Formula & Space group & System & Theory & Computed direct gap E_g,dir [eV] \\
\hline
ordered InP₀.₅Sb₀.₅ & No. 115 & shear strain of +3.6% between the [100] and [001] directions & PBE0 & 0.883 \\